rVV10 run on CoSnH3 in Cmcm, at 4 GPa finished: a-axis lattice constant = 3.237 angstrom, unit-cell parameter b = 13.12 angstrom, lattice constant c = 4.745 angstrom, crystal density = 5.955 g/cm³, average nearest-neighbor distance ⟨d_NN⟩ = 1.477 angstrom, average of the 15 shortest interatomic distances from the Sn site = 2.726 angstrom
r2SCAN run on Li4WO4 in I4/mmm finished: m_e* = 1.53 m0
MACE-MPA-0 (machine-learned potential) run on KSe3Cl in R3m finished: lowest zone-center optical phonon frequency (negative if imaginary) = -37.36 1/cm
SevenNet-0+D3(BJ) (machine-learned potential) run on CdTiO3 in R3c finished: bulk modulus = 132 GPa [experiment: CdTiO3 (perovskite, Pnma): bulk modulus = 212 GPa (isotropic aggregate)]
PET-OMat-S (machine-learned potential) run on YScB2N4 in P2/m finished: ΔE_f = -0.4 eV atom⁻¹
PET-MAD-S 1.6+D3(BJ) (machine-learned potential) run on HfSnF8 in P2 (remark: without LO-TO splitting) finished: maximum zone-center phonon frequency (no LO-TO splitting) = 561 1/cm
WC run on Cu4In3AlO8 in P2/m, at 4 GPa finished: m_e* = 0.48 m0
PBEsol run on HgAlW2O8 in C2/c finished: crystal density = 8.719 g/cm³, average nearest-neighbor distance ⟨d_NN⟩ = 1.897 angstrom, a-axis lattice constant = 9.548 angstrom, unit-cell parameter b = 11.42 angstrom, lattice constant c = 5.053 angstrom, conventional-cell β = 91.41 deg